Computed values

[DFT-PBE] MnFeNi [P3m1]: density of states within about 0.2 eV of the Fermi level = 1.268 states/eV per atom, mean Fermi velocity = 2.816 10⁵ m/s